Within r²SCAN + one-dimensional multiphonon theory with HSE06 coupling, Ni at the Ti position (NiTi) in rutile TiO2 (net spin 0 μB at charge 0 and 1 μB at charge -1) (remark: the same atoms are lower as another defect; the spin is unsure; a lower electronic state was found; depends on the cell's size; the host also self-traps holes; other routes probably dominate; such values missed their lab check badly, and real capture can be far faster) is found to have a direct multiphonon capture cross-section at 300 K (hole capture at charge -1) of 6.9e-20 cm².